formula  symmetry  method  theoretical density [g/cc]  ΔE vs. competing phases [meV per atom]  E_coh [eV atom⁻¹]  D(E_F) [per eV per atom]
ScTaMnFeSi2  Pmc21  r²SCAN  7.41  20  5.45  0.45